At the r²SCAN level, CaIn3 (P63/mmc) shows a formation energy of -0.40 eV/atom. According to r²SCAN, Zr3LiK3S8 (R-3m) has a quadrupole coupling size (Li) of 0.010 MHz, a highest NQR line (Li) of 0.005 MHz, a field gradient Vzz (Zr) of 7.61 ×10²¹ V/m², a field gradient's asymmetry (Zr) of 0.05, a quadrupole coupling size (Zr) of 32.4 MHz and a highest NQR line (Zr) of 9.71 MHz. According to r²SCAN, NiFe2W (I-4m2) has a volume of 12.1 Å³/atom. According to r²SCAN, 99Ru Mössbauer spectroscopy of IrRu3 (Pmmn) has a mean isomer shift against Ru metal of -0.05 mm/s.